First-principles data

| Crystal | System | Functional | Remark | XPS chemical shift of Hf 4f7/2 from the substrate component [eV] |
|---|---|---|---|---|
| amine-functionalized monoclinic HfO2(001) bearing 3.8 bridging NH2 and 3.8 bridging OH groups per square nanometer | surface Hf atom (bonded to 5 O and N, and to Cl of the adsorbate; 1.3 Å below the adsorbate-free surface's top heavy atom) beside intact adsorbed Cl2, adsorbed at a surface density of 0.95 × 10¹⁴ per cm² | PBEsol ΔSCF on r²SCAN+rVV10 geometries | its lab check passed, but had no case like this; the surface is metastable, as it has a lower form; at best metastable, as a reacted form is lower; a bond of the surface opens; less sure for a transition metal in a compound | -0.12 |